First-principles data

Crystal, Space group, Theory, Largest atomic moment [μB], Magnetisation [T], Size of the spin polarisation at Fermi level [%]
LaMnCoGe2, "I-4m2, No. 119", DFT (r2SCAN), 3.54, 0.00, 0.0